Calculations on Cr at the Σ5 (310)[001] symmetric tilt grain boundary in bcc Mo (one solute atom per 0.78 nm²) with RPBE (remark: only its sign in r2SCAN was checked against measurements) yield a free-surface minus interface segregation energy per solute atom (Rice-Wang, negative = embrittling), with the most stable site on either fracture surface of -0.19 eV.
Calculations on Ce on Ge's site in diamond-cubic Ge (Fd-3m) (with the pure elements as reservoirs) with HSE06 (remark: an unsure finite-size correction; a hybrid suits this metal reservoir poorly; not checked against measurements) yield an energy of defect formation with the Fermi level at the gap centre of 0.74 eV, a stable charge state q at midgap EF of -1 e and a ΔEf(q = -1) with the Fermi energy at the VBM of 1.12 eV.
With DD-PBE0 on HSE06 geometries, we obtain for a Rh dopant on a Hf site in monoclinic HfO2 (charge 0, spin 1/2, about C1 symmetry, nucleus: Hf with 7 O at 2.04 to 2.25 Å, 3.85 Å from the atom with the most spin) (remark: hardly checked against measurements for such a metal; the isotropic part lacks core polarization) an isotropic hyperfine coupling constant of ¹⁷⁷Hf of 5.28 MHz and a dipolar ¹⁷⁷Hf hyperfine coupling constant T (A∥ = a_iso + 2T) of 1.15 MHz.
With r2SCAN on r2SCAN+rVV10 geometries, we obtain for a C atom (in C7H9MgO3; bonded to H, O and 2 C) of the adsorbed product of the step O-Mg(EtCp)* + O3 → O-Mg(EtCpO3)* (earlier: Mg(EtCp)2 binds at O-H and loses EtCp as EtCpH) on α-cristobalite SiO2 (101) with silanol number αOH = 4.9 nm⁻² (single silanols) (surface coverage 0.61 nm⁻²) (remark: the product may have lower forms) a ground-state Bader charge of C of 0.43 e, a Bader charge on C in the core-hole state, including the charge of the hole of -0.57 e and an adsorbate Bader electron gain in the core-hole state (overstates charge transfer) of 0.07.
Calculations on a Zr dopant on an Al site paired with a C dopant on a N site in w-AlN (defect charge of 0) with r2SCAN (remark: such values missed their lab check, which had only other elements) yield a mean initial-state Al 2p binding energy shift of 3 atoms at 2.4 Å from the defect centre, relative to the pristine crystal of -0.42 eV, a mean initial-state Al 2p binding energy shift of 3 atoms at 3.9 Å from the defect centre, relative to the pristine crystal of 0.13 eV, an Al 2p XPS binding energy shift from the pristine host (initial-state approximation, one atom 4.0 Å away from the defect center) of 0.02 eV and an Al 2p XPS binding energy shift from the pristine host (initial-state approximation, one atom 5.9 Å away from the defect center) of 0.24 eV.
Calculations on a free-standing 2.97 nm thick (111) film of cubic OsSi (Pm-3m) (35 atomic layers, Si-terminated on both sides, T = 300 K, transport along [1-21]) with PBEsol on rescaled r2SCAN geometries (remark: not checked against measurements) yield a ballistic-limit G/W of 14.9 G₀/nm, a Sharvin conductance per unit cross section GSh/A of 0.389 ×10¹⁵ S/m², a ratio of ballistic conductance per cross-sectional area to that of the bulk of 0.815 and a conductivity relative to bulk at the same constant relaxation time of 0.556.
Calculations on an O vacancy defect paired with a Mg dopant on a Hf site in HfZrO4 (Pc) (O site, CN = 2 Hf + 1 Zr, ⟨d⟩ = 2.11 Å, M = 0 μB (q = 0) and 1 μB (q = -1)) with HISS yield a mass-weighted displacement ΔQ between charge states 0 and -1 of 2.95 amu^½ Å and a largest atomic displacement between the 0 and -1 charge states of 0.24 Å.
With r2SCAN+rVV10//rev-vdW-DF2, we obtain for the reaction TiCpCl3(g) + 7/2 SiH3CH3(g) → TiSi2(s) + 3/2 SiCl2(g) + 17/4 C2H2(g) + 35/4 H2(g) (remark: this method missed its lab check, putting depositions too far uphill) an electronic energy of reaction of 16.49 eV, a thermodynamic driving force as ΔG of reaction at 200 °C, each gas at 1 bar of 9.07 eV, a thermodynamic driving force as ΔG of reaction at 300 °C, each gas at 1 bar of 7.79 eV and a thermodynamic driving force as ΔG of reaction at 400 °C, each gas at 1 bar of 6.48 eV.
With one-shot HSE06 on r2SCAN+rVV10 orbitals and geometries, we obtain for a free-standing (100) film of 6 cation layers cut from θ (C2/m) Al2O3 (indexed on a 11.8 × 2.9 × 5.6 Å cell, 2×1 cell, with 1 × (O replaced by 2 Cl) on each face per 33 Å² cell) (remark: not checked against measurements; the k-mesh can miss a band edge) an ionization energy averaged over both surfaces of 9.04 eV, a mean of the top- and bottom-surface EAs of 3.88 eV and a calculated band gap Eg (counting any surface states) of 5.17 eV.
Calculations on SnSSe(S-Sn-Se)/HfSe2 on sliding AbC AcB → AbC BaC, SnSSe on top and its atoms listed from the bottom (anion positions in capital letters, lowest plane first, strained to remove the lattice mismatch) with r2SCAN+rVV10 (remark: not checked against measurements) yield a cell parameter a of 3.742 Å, an equi-biaxial in-plane strain ε∥ in HfSe2 of -0.16 %, a biaxial strain in the SnSSe layer (S-Sn-Se from the bottom) of 0.16 %, an absolute electrostatic potential step across an isolated SnSSe layer on this lattice of 0.302 V, a change in the vacuum-to-vacuum electric potential difference, top minus bottom of -96.9 mV and a switchable P_2D (half the absolute change in vertical dipole per area) of 0.429 pC/m.
Calculations on an O atom (bonded to 1 In and 2 Ga at 1.85 to 2.20 Å) in In-Ga-Zn oxide (amorphous, 2:3:1 metal atomic ratio) (melt-quench model no. 4, without defects) with r2SCAN with semicore states (remark: such values missed their lab check; a learned potential made the glass) yield an electric quadrupole coupling constant C_Q of the O-17 nucleus of -4.83 MHz.
Calculations on a C atom (in C8H24N4Ta; bonded to 3 H and N; one of 8 alike) of reacted Ta(NMe2)5 (split into C8H24N4Ta (on Rh) and C2H6N (on Rh)) on bare (111)-oriented rhodium surface (surface coverage 1.01 nm⁻²) with RPBE ΔSCF on r2SCAN+rVV10 geometries (remark: not checked against measurements; other products may be lower; the hole is probably overscreened in this small cell; a charge-transfer final state, so the main line may lie higher) yield a C 1s BE shift (adsorbate-free surface WF added, ref. C bonded to 3 H and N in PDMAT gas) of 0.43 eV.